Computed values

WC predicts that CsCl-type MgPd has a computed band gap of 0.0 eV.